Simulation summary

Within GGA-PBEsol, a sheet of ScSbSe2Te (remark: doubtful) is found to have an EA of 3.8 eV. A free-standing 2D crystal of In2SeS was studied in LDA, where its EA equals 4.0 eV. A sheet of SnBiSbSe4 was studied in r²SCAN (remark: doubtful), where its EA equals 4.9 eV. Within rev-vdW-DF2, a free-standing 2D crystal of GeSb2Se4 (remark: doubtful) is found to have an EA of 5.0 eV. A free-standing 2D crystal of platinum diselenide (PtSe2) was studied in PW91, where its EA equals 4.4 eV. Within GGA-PBEsol, a free-standing 2D crystal of chromium trichloride (CrCl3) is found to have an EA of 4.8 eV. A free-standing 2D crystal of SnGeSe4 was studied in GGA-PBE, where its EA equals 5.5 eV. Within r²SCAN, a free-standing 2D crystal of arsenic tritelluride (As2Te3) (biaxially strained in plane by +1.2%) is found to have an EA of 4.4 eV. A free-standing 2D crystal of tin(IV) sulfide (SnS2) (uniaxial Δa/a0 = -0.8%, with a the shortest lattice vector) was studied in HSE06@PBE, where its EA equals 5.0 eV. A free-standing 2D crystal of Al2InGaTeSe3 (biaxially strained in plane by -1%) was studied in PBE0@PBE (remark: doubtful), where its EA equals 3.3 eV. Within GGA-PBE, a sheet of HfZrS2Se2 is found to have an EA of 5.2 eV. Within GGA-PBEsol, a sheet of In2GaSe3 is found to have an EA of 4.2 eV. A sheet of As2Se3 (+1.6% uniaxial strain along a shortest lattice vector, other dimensions held) was studied in LDA, where its EA equals 4.0 eV. Within PBE0@PBE, a free-standing 2D crystal of Bi3SbSe2Te4 (biaxially strained in plane by +1.5%) (remark: doubtful) is found to have an EA of 4.5 eV. Within HSE06@PBE, a free-standing 2D crystal of W3MoS8 (εyy = +2%, other strain components zero, y in-plane and ⊥ shortest lattice vector) is found to have an EA of 3.7 eV. Within LDA, a sheet of Ge2PBr (+2% biaxial strain in its plane) is found to have an EA of 4.8 eV. Within optB88-vdW, a free-standing 2D crystal of HfZrSiGeTe8 is found to have an EA of 3.5 eV. A sheet of GeSnS2Se2 (+2.4% biaxial strain in its plane) was studied in PBE+D3(BJ), where its EA equals 5.7 eV. Within GGA-PBEsol, a free-standing 2D crystal of mercury(II) chloride (HgCl2) is found to have an EA of 5.0 eV. Within GGA-PBEsol, a free-standing 2D crystal of antimony(III) telluride (Sb2Te3) (biaxially strained in plane by +3%) is found to have an EA of 4.7 eV. A free-standing 2D crystal of tin(II) telluride (SnTe) was studied in HSE06@PBE, where its EA equals 3.1 eV. A free-standing 2D crystal of ScGeBiS4 was studied in LDA (remark: doubtful), where its EA equals 5.6 eV. A free-standing 2D crystal of GeSb2S4 was studied in vdW-DF-cx (remark: doubtful), where its EA equals 5.0 eV. Within r²SCAN, a free-standing 2D crystal of Al2SeS (biaxially strained in plane by +2%) is found to have an EA of 3.9 eV. A free-standing 2D crystal of indium monosulfide (InS) was studied in HSE06@PBE, where its EA equals 3.5 eV. A free-standing 2D crystal of manganese phosphorus trisulfide (MnPS3) was studied in GGA-PBE (remark: not the ground state), where its EA equals 4.9 eV. Within RPBE, a free-standing 2D crystal of molybdenum diselenide (MoSe2) (biaxially strained in plane by -0.5%) is found to have an EA of 3.8 eV. Within PBE+SOC, a free-standing 2D crystal of gallium(II) sulfide (GaS) (uniaxial strain εyy = +1.5%, y in-plane and ⊥ shortest lattice vector) is found to have an EA of 3.8 eV. A sheet of InNbS4 was studied in GGA-PBE, where its EA equals 5.9 eV. A sheet of Ge2AsP was studied in GGA-PBE (remark: doubtful), where its EA equals 3.8 eV. A free-standing 2D crystal of WSSe (biaxially strained in plane by +2%) was studied in PBE+SOC (remark: doubtful), where its EA equals 3.7 eV. Within HSE, a free-standing 2D crystal of Ti2S3Se (keeping the Hf2S3Se lattice) is found to have an EA of 5.2 eV.